- SiBr3Cl + HCl → SiBr2Cl2 + HBr (gas-phase protonolysis): ωB97M-V//ωB97X-D3(BJ) Eckart tunneling coefficient of the highest-lying transition state at 100 °C 1.1, Eckart tunneling coefficient of the highest-lying transition state at 200 °C 1.1, Eckart tunneling coefficient of the highest-lying transition state at 300 °C 1, Eckart tunneling coefficient of the highest-lying transition state at 400 °C 1
- cubic Sc2O3 [Ia-3], Mg on Sc's site next to a vacancy of O, in its lowest form at each charge: HSE06 (remark: the supercell may bias an open shell's anisotropy; not checked against measurements) minimum dE_f/dε over defect orientations for biaxial tensile strain in the (001) plane, charge state 0 11 meV/%, maximum dE_f/dε over defect orientations for biaxial tensile strain in the (001) plane, charge state 0 24 meV/%, strain derivative of the defect formation energy for uniaxial stress along [110] (tensile strain positive), charge state 0, minimum over defect orientations -9 meV/%, strain sensitivity of the defect formation energy under [110] uniaxial tensile stress, signed maximum over orientations (q = 0) 21 meV/%
- RhF6* + B* → RhF5* + BF* on Rh(111) predosed to 23.8 B per nm², lateral cell area: 1.01 nm²: harmonic transition-state theory on r2SCAN+rVV10//rev-vdW-DF2 (remark: the same calculation in rev-vdW-DF2 missed its lab check on clean surfaces' barriers; the surface itself rearranges; the layer rearranges into a lower form than its reference; an adsorbed state may be short-lived; the layer has a lower arrangement that the search missed; the barrier may be too high, as the path starts above the reactants' lowest state; only an estimate, as no saddle converged; the slab's lower magnetic state isn't used; may be too fast, as any rise to the separated fragments isn't counted; further bonds break past the saddle) log10(kf/s⁻¹) at 200 °C, per site at unit coverages -9.0, log10(kf/s⁻¹) at 300 °C, per site at unit coverages -5.1, log10(kf/s⁻¹) at 400 °C, per site at unit coverages -2.4
- complex formed between In(CH3)3 and NH2 prior to the gas-phase abstraction yielding In(CH2)(CH3)2 and NH3, total electron spin 1/2: PBE0-D3(BJ)//ωB97X-D3(BJ) (remark: not checked against measurements) H_rel (298 K, separated reactants as zero) -70.0 kJ/mol
- NH2/NH-terminated β-Si3N4(0001) (6.0 NH2 nm⁻², 6.0 NH nm⁻²), reaction N-H* + Mn(iPr-amd)2 → N-Mn(iPr-amd)* + HiPr-amd (first ligand exchange; iPr-amd = N,N'-diisopropylacetamidinato), lateral cell area of 1.50 nm²: ωB97M-V//r2SCAN+rVV10 (remark: not checked against measurements) precursor-state adsorption energy before reaction (negative = bound) -1.28 eV, energy of the separated products relative to the separated reactants 0.11 eV, reaction energy from separated reactants to separated products, best site found -0.21 eV, pre-desorption reaction energy, from separated reactants to adsorbed products -0.99 eV, ΔE_des of the gaseous product 1.10 eV
- amorphous In-Ga oxide (In:Ga = 1:1), Ga atom (bonded to 4 O; 3.40 Å from the defect) at interstitial H (charge -1; as H on metal; nearest metals In at 1.8 Å, In at 2.2 Å, In at 2.5 Å, Ga at 3.0 Å and Ga at 3.2 Å): HSE06 on r2SCAN geometries (remark: such values missed their lab check; a learned potential made the glass; usually not the lowest form at this charge) C_Q(⁷¹Ga) 15.2 MHz
- gas-phase reaction Zr(NMe2)3(OAc) → Zr(NMe2)3 + OAc: CCSD(T)//PBE0-D3(BJ) (remark: not checked against measurements; the program warned about an electronic state) bond dissociation enthalpy (BDE) at 298 K 552.9 kJ/mol
- amorphous InGaZnO_x (In/Ga/Zn molar ratio 1/1/2), Zn atom (bonded to 5 O; to 4 O without the defect; 3.82 Å from the defect) at an O vacancy (charge +2; the missing O was bonded to 1 In and 2 Zn; nearest metals Zn at 2.0 Å, Zn at 2.4 Å, In at 2.7 Å, Ga at 3.1 Å and Ga at 3.5 Å): HSE06 on r2SCAN geometries (remark: such values missed their lab check; a learned potential made the glass) QCC C_Q for Zn-67 24.4 MHz
- SiO2(101) (α-cristobalite, 4.9 single silanols/nm²), band of the O-H stretch of OH bonded to Si (one mode per cell) at the reacting site before the step Zn-O-H* + HfCl4 → Zn-O-HfCl3* + HCl (earlier: ZnMe2 binds at O-H and loses Me as CH4, then H2O replaces the grafted group's Me with OH, releasing CH4), A_cell = 1.6 nm²: r2SCAN+rVV10 (remark: not checked against measurements) absolute IR intensity A per cell (E-field perpendicular to the surface) 6.1 km/mol
- diffusion of the interstitial O along the coincidence interface of tetragonal MoSi2(110) with Ti(0001), 4:9 coincidence cell, rotation angle 0.1°, Ti strained by 2.8% and 2.5%: RPBE (remark: the same calculation in r2SCAN missed its lab check; an idealized interface; the defect probably lies lower away from the interface) migration energy along [-111] 1.57 eV, migration barrier in the plane, perpendicular to [-111] 1.57 eV, migration barrier along the easiest direction, referenced to bulk 0.76 eV, migration barrier in the easiest direction minus the bulk's, plus the segregation energy -4.54 eV
- zinc-blende GaP [F-43m], S on P's site next to a vacancy of Ga, charge -1, spin 1/2, about Cs symmetry, nucleus: P with 4 Ga at 2.36 to 2.38 Å, 3.95 Å from the atom with the most spin, mean of 2 alike: HSE06 (remark: the isotropic part lacks core polarization) isotropic ³¹P hyperfine coupling constant 16.1 MHz, axial hyperfine parameter b of phosphorus-31 (with A∥ = a + 2b) 9.09 MHz
- Ge [No. 227], N replacing Ge at the coherent twin interface with (111) twin plane, 0 charge state, dopant plus its carrier as at high doping levels, with respect to its bulk site: HSE06 on r2SCAN geometries (VASP) (remark: not checked against measurements; the cell has little or no gap) segregation energy in a hexagonally stacked layer 1.2 Å from the fault centre -0.019 eV, site energy ΔE in a cubic (ABC) stacking environment, 2.1 Å from the central plane of the planar defect -0.055 eV
- free-standing (011) slab of polar orthorhombic (Pca21) HfO2 with 8 cation layers, polar c axis, NH2⁻ groups added to the positive face and H⁺ ions to the negative face, 1 of each per 37 Å² surface cell: one-shot HSE06 on r2SCAN+rVV10 orbitals and geometries (remark: not checked against measurements; the bare film is only metastable; sensitive to the arrangement of H) ionisation energy change ΔIE from the bare film (bulk band-edge reference, two-face average) 0.32 eV
- Si–Si bond of the Si cluster Si(SiH3)2F–SiH3 oxidized by aqueous H2O2 in the presence of F⁻, 3 extra waters included explicitly, relative to the preassociated etchant at 1 M, multistep oxidation path: B3LYP-D4/C-PCM (remark: this method missed its lab check) ΔG(lower → upper point) at T = 25 °C using the barrier-determining pair from ωB97M-V 33.3 kJ/mol
- polar orthorhombic (Pca21) HfO2 with Sr on 3.12% of the cation sites and W on 3.12% of the cation sites, stress-free, one quasi-random Hf30SrWO64 cell, single domain, axis 1 the long one and 3 along the polarization as counted from fluorite: LDA (remark: not checked against measurements) elastic constant C44 92 GPa, elastic constant C55 95 GPa, elastic constant C66 136 GPa
- amorphous GaZnO_x (Ga/Zn = 5/1), Ga atom (bonded to 4 O; 2.52 Å from the defect) at an O vacancy with one H 2.8 Å away (charge -1; as H on metal; the missing O was bonded to 3 Ga; the metals nearest to the vacant site are Ga at 1.5 Å, Ga at 1.6 Å, Ga at 2.3 Å, Ga at 2.9 Å and Ga at 3.1 Å): r²SCAN (remark: such values missed their lab check; a learned potential made the glass; metals trap two of the electrons) C_Q(⁷¹Ga) -11.3 MHz, EFG tensor asymmetry 0.56